Computed values

## gaseous InH2(NMe3), name: dihydrido(trimethylamine)indium
binary-encounter-Bethe (BEB) theory on Hartree-Fock orbitals with an ωB97M-V threshold results
remark: not checked against measurements
maximum total electron-impact ionization cross section: 15.3 Å²
peak position of the electron-impact ionization cross section: 73 eV

## gaseous C2F5I, name: pentafluoroiodoethane
binary-encounter-Bethe (BEB) theory on Hartree-Fock orbitals with an ωB97M-V threshold results
remark: not checked against measurements
maximum total electron-impact ionization cross section: 11.5 Å²
peak position of the electron-impact ionization cross section: 96 eV

## gaseous SiHF2I, name: difluoroiodosilane
binary-encounter-Bethe (BEB) theory on Hartree-Fock orbitals with an ωB97M-V threshold results
remark: not checked against measurements
maximum total electron-impact ionization cross section: 9.22 Å²
peak position of the electron-impact ionization cross section: 74 eV

## gaseous Rh(acac)(chd), name: (acetylacetonato)(1,3-cyclohexadiene)rhodium
binary-encounter-Bethe (BEB) theory on Hartree-Fock orbitals with an ωB97M-V threshold results
remark: not checked against measurements; Hartree-Fock's electronic state may differ from DFT's
maximum total electron-impact ionization cross section: 33.4 Å²
peak position of the electron-impact ionization cross section: 80 eV

## gaseous SiH3(dmae), name: (2-dimethylaminoethoxy)silane
binary-encounter-Bethe (BEB) theory on Hartree-Fock orbitals with an ωB97M-V threshold results
remark: not checked against measurements
maximum total electron-impact ionization cross section: 17.7 Å²
peak position of the electron-impact ionization cross section: 78 eV

## gaseous BH(CO), name: carbonylhydridoboron
binary-encounter-Bethe (BEB) theory on Hartree-Fock orbitals with an ωB97M-V threshold results
remark: not checked against measurements
maximum total electron-impact ionization cross section: 5.01 Å²
peak position of the electron-impact ionization cross section: 80 eV

## gaseous MoO2Cl2(NMe3), name: dichlorodioxo(trimethylamine)molybdenum
binary-encounter-Bethe (BEB) theory on Hartree-Fock orbitals with an ωB97M-V threshold results
remark: not checked against measurements; Hartree-Fock's electronic state may differ from DFT's
maximum total electron-impact ionization cross section: 21.6 Å²
peak position of the electron-impact ionization cross section: 82 eV

## gaseous ZnCl(OMe), name: chloro(methoxo)zinc
binary-encounter-Bethe (BEB) theory on Hartree-Fock orbitals with an ωB97M-V threshold results
remark: not checked against measurements
maximum total electron-impact ionization cross section: 9.99 Å²
peak position of the electron-impact ionization cross section: 83 eV

## gaseous SnMe3(SMe), name: (methanethiolato)trimethyltin
binary-encounter-Bethe (BEB) theory on Hartree-Fock orbitals with an ωB97M-V threshold results
remark: not checked against measurements
maximum total electron-impact ionization cross section: 19.6 Å²
peak position of the electron-impact ionization cross section: 66 eV

## gaseous SnCl2(OH), name: dichloro(hydroxo)tin
binary-encounter-Bethe (BEB) theory on Hartree-Fock orbitals with an ωB97M-V threshold results
remark: not checked against measurements
maximum total electron-impact ionization cross section: 11.0 Å²
peak position of the electron-impact ionization cross section: 72 eV

## gaseous TaEtCl3, name: trichloro(ethyl)tantalum
binary-encounter-Bethe (BEB) theory on Hartree-Fock orbitals with an ωB97M-V threshold results
remark: not checked against measurements; Hartree-Fock's electronic state may differ from DFT's
maximum total electron-impact ionization cross section: 18.6 Å²
peak position of the electron-impact ionization cross section: 72 eV

## gaseous PbMe4, name: tetramethyllead
binary-encounter-Bethe (BEB) theory on Hartree-Fock orbitals with an ωB97M-V threshold results
remark: not checked against measurements; too low, as an outer core shell is left out
maximum total electron-impact ionization cross section: 17.1 Å²
peak position of the electron-impact ionization cross section: 66 eV

## gaseous Zn(iPr), name: isopropylzinc
binary-encounter-Bethe (BEB) theory on Hartree-Fock orbitals with an ωB97M-V threshold results
remark: not checked against measurements
maximum total electron-impact ionization cross section: 11.6 Å²
peak position of the electron-impact ionization cross section: 71 eV

## gaseous CuCp(OH2), name: aqua(cyclopentadienyl)copper
binary-encounter-Bethe (BEB) theory on Hartree-Fock orbitals with an ωB97M-V threshold results
remark: not checked against measurements; Hartree-Fock's electronic state may differ from DFT's
maximum total electron-impact ionization cross section: 16.9 Å²
peak position of the electron-impact ionization cross section: 83 eV

## gaseous (CH2SiH3)2, name: 1,4-disilabutane
binary-encounter-Bethe (BEB) theory on Hartree-Fock orbitals with an ωB97M-V threshold results
maximum total electron-impact ionization cross section: 13.7 Å²

## gaseous Si(OtBu), name: (tert-butoxo)silicon
binary-encounter-Bethe (BEB) theory on Hartree-Fock orbitals with an ωB97M-V threshold results
remark: not checked against measurements
maximum total electron-impact ionization cross section: 15.4 Å²
peak position of the electron-impact ionization cross section: 72 eV

## gaseous BH(NH3), name: amminehydridoboron
binary-encounter-Bethe (BEB) theory on Hartree-Fock orbitals with an ωB97M-V threshold results
remark: not checked against measurements; a ground state's spin is unsure
maximum total electron-impact ionization cross section: 6.77 Å²
peak position of the electron-impact ionization cross section: 58 eV

## gaseous ZnH(OtBu), name: (tert-butoxo)hydridozinc
binary-encounter-Bethe (BEB) theory on Hartree-Fock orbitals with an ωB97M-V threshold results
remark: not checked against measurements
maximum total electron-impact ionization cross section: 15.1 Å²
peak position of the electron-impact ionization cross section: 82 eV

## gaseous CH2F2, name: difluoromethane
binary-encounter-Bethe (BEB) theory on Hartree-Fock orbitals with an ωB97M-V threshold results
remark: its ionization threshold is unsure
maximum total electron-impact ionization cross section: 4.25 Å²

## gaseous GeHBr, name: bromogermylene
binary-encounter-Bethe (BEB) theory on Hartree-Fock orbitals with an ωB97M-V threshold results
remark: not checked against measurements
maximum total electron-impact ionization cross section: 8.42 Å²
peak position of the electron-impact ionization cross section: 56 eV

## gaseous WCpH2, name: (cyclopentadienyl)dihydridotungsten
binary-encounter-Bethe (BEB) theory on Hartree-Fock orbitals with an ωB97M-V threshold results
remark: not checked against measurements; Hartree-Fock's electronic state may differ from DFT's; a ground state's spin is unsure
maximum total electron-impact ionization cross section: 16.5 Å²
peak position of the electron-impact ionization cross section: 70 eV

## gaseous Ru(CO)(PMe3), name: carbonyl(trimethylphosphine)ruthenium
binary-encounter-Bethe (BEB) theory on Hartree-Fock orbitals with an ωB97M-V threshold results
remark: not checked against measurements; Hartree-Fock's electronic state may differ from DFT's; a ground state's spin is unsure
maximum total electron-impact ionization cross section: 22.6 Å²
peak position of the electron-impact ionization cross section: 72 eV

## gaseous SiMe(SH), name: methyl(sulfanyl)silicon
binary-encounter-Bethe (BEB) theory on Hartree-Fock orbitals with an ωB97M-V threshold results
remark: not checked against measurements
maximum total electron-impact ionization cross section: 10.7 Å²
peak position of the electron-impact ionization cross section: 61 eV

## gaseous Al(NMe2)2, name: bis(dimethylamido)aluminium
binary-encounter-Bethe (BEB) theory on Hartree-Fock orbitals with an ωB97M-V threshold results
remark: not checked against measurements
maximum total electron-impact ionization cross section: 18.7 Å²
peak position of the electron-impact ionization cross section: 72 eV